DFT results

## NiSi (space group #62), MnP structure with b < a < c, strained uniaxially along the (010) normal, no lateral cell relaxation
GGA-PBEsol results
remark: not well converged with the k-mesh, so an early peak may not be real; past the first instability in r2SCAN
true stress at 31.5% tensile strain: 36.6 GPa
true stress at 33% tensile strain: 36.6 GPa
true stress at 36% tensile strain: 36.1 GPa
true stress at 39% tensile strain: 34.8 GPa

## Pt2Si (space group #139), [100] tensile deformation with full transverse and shear relaxation
RPBE results
true stress at 1% tensile strain: 1.26 GPa
true stress at 2.5% tensile strain: 3.29 GPa
true stress at 5% tensile strain: 6.46 GPa
true stress at 7.5% tensile strain: 9.60 GPa
true stress at 8.8% tensile strain: 11.0 GPa
true stress at 10% tensile strain: 12.3 GPa